r²SCAN predicts that a substitutional Ca impurity at the Mo site (Ca(Mo)) in BaMoO₄ [C2/c] (1 out of 4) has a substitution energy of 8.29 eV.